{"compound": "B11 TiAg", "system": "under +2.4% shear between [100] and [001]", "method": "DFT (PBEsol)", "lowest optical phonon at the zone centre (negative if imaginary) [cm⁻¹]": 95.72}
{"compound": "Pd2AuIn4", "space_group": "C2/m, No. 12", "method": "DFT (PBEsol)", "remark": "doubtful: the k-mesh, or the interpolation on it, may be too coarse", "lowest optical phonon at the zone centre (negative if imaginary) [cm⁻¹]": 65.45}
{"compound": "PbSnZn2Te4", "space_group": "I-4, No. 82", "method": "PET-OMAD-S (machine-learned potential)", "lowest optical phonon at the zone centre (negative if imaginary) [cm⁻¹]": 29.35}
{"compound": "Mg2Sn2GeO8", "space_group": "C2, No. 5", "method": "DFT (PBEsol)", "lowest optical phonon at the zone centre (negative if imaginary) [cm⁻¹]": 131.3, "mean electronic relative permittivity": 3.725, "long-wavelength refractive index (mean over directions)": 1.930}